Simulation summary

compound	space group	system	theory	result
AuPt<sub>2</sub>Zn	I-4m2, No. 119	biaxially strained by -3% in the (001) plane, cell otherwise fixed	MACE-MPA-0 (machine-learned potential)	elastic strain energy 34.18 meV/atom; ⟨σ<sub>∥</sub>⟩ (tension positive) -12.71 GPa
ordered Sn<sub>0.5</sub>Ge<sub>0.5</sub>Se<sub>2</sub>	C2/m, No. 12	ε<sub>biax</sub> = +0.75% in the (100) plane	rVV10	elastic strain energy 0.815 meV/atom; ⟨σ<sub>∥</sub>⟩ (tension positive) 0.680 GPa
wurtzite InN	P63mc	+1.8% shear strain between [1-100] and [11-20]	MS2	elastic strain energy 0.892 meV/atom; shear stress σ<sub>s</sub> 1.012 GPa
InScSe<sub>2</sub>	P6<sub>3</sub>/mmc, No. 194	ε<sub>biax</sub> = -1% in the (0001) plane	B1WC	elastic strain energy 1.698 meV/atom; ⟨σ<sub>∥</sub>⟩ (tension positive) -0.962 GPa